Calculated properties

Compound & Space group & System & Functional & Remark & Result \\
\hline
reaction BH2(NH3)(g) + e⁻ → BH(NH3)⁺(g) + H(g) + 2e⁻ & - & - & CCSD(T)//ωB97X-D3(BJ) & not checked against measurements & thermodynamic energy threshold E_thr at 0 K 10.34 eV \\
amorphous InGaZnO4 & - & In atom (with a share of the trapped electrons; neighbours O at 2.20, 2.25, 2.26 and 2.35 Å; nearest metal Zn at 2.76 Å; 1.75 Å from the defect) at an O vacancy (charge 0; the missing O was bonded to 1 In, 1 Ga and 1 Zn; nearest metals In at 1.8 Å, Zn at 1.9 Å, Ga at 2.3 Å, In at 2.9 Å and In at 3.5 Å) & HSE06 on r2SCAN geometries & such values missed their lab check, which had only other elements; a learned potential made the glass & QCC C_Q for In-115 -253 MHz; electric field gradient asymmetry parameter 0.28 \\
amorphous SiO2 with 4.1 OH/nm² & - & band of the O-H stretch of hydrogen-bonded OH bonded to Si (the highest in wavenumber of 3 such; one mode per cell) at the reacting site before the step O-H* + HfCl4 → O-HfCl3* + HCl, 1.5 nm² cell & rev-vdW-DF2 & such values missed their lab check in r2SCAN+rVV10; one small patch, and a learned potential made the glass & ν̃_harm 3517 cm⁻¹ \\
alpha-aluminium oxide & - & F_O, charge +1, no free-carrier scattering, 1e20 defects/cm³ & PBEsol (partly with r2SCAN force constants) + T-matrix and Boltzmann transport & the same calculation in r2SCAN missed its lab check on dopants that give free carriers; the defect's scattering is probably a little low & in-plane (⊥ c) lattice thermal conductivity at room temperature 33.9 W/mK; κL ∥ c at room temperature 34.7 W/mK \\
Al7BN8 & Cm & Ti_Al, an ordered alloy, on the 4b site with 4 N neighbours at a mean 1.90 Å, in the growth that favours it most, with chemical potentials relative to the elements of -1.89 eV for Ti and -1.25 eV for Al & r2SCAN with HSE06 band edges & the host itself is unstable; the chemical potentials are unsure; an unsure finite-size correction; not checked against measurements & E_form at the VBM (q = -4) 21.65 eV \\
gas-phase reaction between SiHCl3 and atomic H yielding SiHCl2 and HCl by abstraction & - & - & PBE0-D3(BJ)//ωB97X-D3(BJ) & - & ΔH_rxn at 298 K 29.2 kJ mol⁻¹ \\
c-silicon & - & Sn_Si–Fe_i complex, charge +1, spin 3/2, about C2v symmetry, nucleus: Si with 4 Si at 2.34 to 2.41 Å and 1 Fe at 2.77 Å, 2.77 Å from the atom with the most spin, mean of 4 alike & PBEsol on HSE06 geometries & - & local spin population from Voronoi analysis 0.003 electrons \\
the reaction Ti(cyclo[CCHCHCHCH])Cl3* → TiCl3* + cyclo[CCHCHCHCH]* on Si-terminated TiSi(210) (axes b < c < a) & - & - & harmonic transition-state theory on r2SCAN+rVV10//rev-vdW-DF2 & the same calculation in rev-vdW-DF2 missed its lab check on barriers; a bond is so stretched that an adsorbate may be little more than its pieces & log₁₀ of the forward rate constant kf (s⁻¹) at 200 °C 11.0; log₁₀ of the forward rate constant kf (s⁻¹) at 300 °C 11.4; log₁₀ of the forward rate constant kf (s⁻¹) at 400 °C 11.6 \\
gaseous Mo(C2H4) & - & name: (ethylene)molybdenum & ωB97X-D3(BJ) & - & ZPE 1.408 eV; lowest harmonic vibrational frequency 502 cm⁻¹; highest normal-mode frequency (harmonic) 3173 cm⁻¹ \\
H-free amorphous silicon oxycarbide with 9 at.% C (Si42C10O64 model) & - & one H2 molecule, at one cell's lowest site, centred 2.92 Å from the nearest atom of the undisturbed glass, closest contact H to O 2.63 Å & r2SCAN on r2SCAN+rVV10 geometries & not checked against measurements; the glass is a bond-switching model & solution energy (relative to the free gas, negative if bound) -0.03 eV \\
the gas-phase reaction Al(N(CH3)2)2(Me-amd) → Al(CH3NC(CH2)NCH3)(N(CH3)2) + HN(CH3)2 & - & Me-amd: N,N'-dimethylacetamidinate & ωB97M(2)//PBE0-D3(BJ) & the same calculation in ωB97M-V missed its lab check on main-group barriers; the saddle lies below the separated products & ΔH‡_298 (single step) 170.9 kJ mol⁻¹ \\
thermal CoSi2 ALD on Si-terminated CoSi2(111) with the β-diketonate precursor Co(acac)2 followed in turn by the co-reactants SiCl4 and H2 & - & doses: 10 Pa for 2 s then 100 Pa for 10 s then 100 Pa for 10 s, with 5 s purges, acac: acetylacetonate & a mean-field microkinetic model on rev-vdW-DF2 (worse than guessing on published processes) & this model missed its lab check; growth from the precursor alone may be false; the model has no sink for the precursor's carbon, so any that stays limits growth; saturation is unsure, as dense layers rebuild the surface; self-limited growth, off the film's composition, with solid SiO2 favoured; not yet steady & net growth per cycle (GPC) of Co at 300 °C 0.23 atoms/nm²; net growth per cycle (GPC) of Si at 300 °C 0.00 atoms/nm² \\